Be15Co8Ti6 (Fm-3m)
functional: DFT (r2SCAN)
magnetic moment per atom: 0.16 μB/atom

MoTaO4 (P-1)
functional: hybrid DFT (HSE06)
magnetic moment per atom: 0.00 μB/atom

W3ScB4 (Amm2), (100) slab
functional: DFT (PBEsol)
workfunction: 2.86 eV

Nd5NSe4 (C2/m), (131) surface
functional: DFT (PBEsol)
workfunction: 2.63 eV

Rh2ZrMg (P4/mmm), (110) slab
functional: DFT (r2SCAN)
surface formation energy: 1.77 J/m^2

Hf5Sc3YGe8Se24 (Cm)
functional: r2SCAN+D4
ΔE_f: -1.14 eV per atom

TiNi6Pt4ZnAl8 (P-6m2)
functional: DFT (r2SCAN)
volume per atom: 13.3 A^3/atom

A15 Nb3Ge (Pm-3n), (110) slab
functional: DFT (r2SCAN)
surface formation energy: 2.05 J/m^2